[rev-vdW-DF2] Ir6Zr2B (Fm-3m, #225): density of electronic states g(E) within roughly 0.2 eV on either side of the Fermi level = 0.394 states/eV per atom
[OFR2] rock-salt indium(III) arsenide (Fm-3m, #225), Ge atom occupying an As lattice site, 1 in every 16 substituted: density of electronic states g(E) within roughly 0.4 eV on either side of the Fermi level = 0.541 states/eV per atom
[SOGGA] In2Ag2Au3 (100) surface (C2/m, #12), slab thickness = 9.2 Å: density of electronic states g(E) within roughly 0.2 eV on either side of the Fermi level = 0.321 states/eV per atom
[HSE06] LaAg2Zn (R-3m), (10-10) surface, 7.9 Å film: vacuum work function = 3.20 eV
[r²SCAN] Mg8YAg4 (C2/m), Zn substituting for Mg (12-fold site), 1 in 16: substitution energy E_sub = -0.07 eV
[r²SCAN] InGaAl8N10 (P4/m): volume per atom = 8.8 Å3/atom
[LDA] Mo3TiS6Te2 (P1, #1), neutral S vacancy (site 5 of 6), 24-atom supercell, referenced to the pure elements (remark: doubtful: it includes the strain energy of another functional's geometry): E_f = 4.12 eV
[PET-OMat-S (machine-learned potential)] Mn3LaGe2 (10-10) surface (P6_3/mmc, #194), slab thickness = 3.5 Å: surface energy σ = 1.55 J/m²